[HSE] BaSrBi2S5 [Cm], +1.2% shear strain between [100] and [010]: computed band gap = 2.02 eV
[GGA-PBEsol] Ca2MgGa3 [R-3m]: computed band gap = 0.00 eV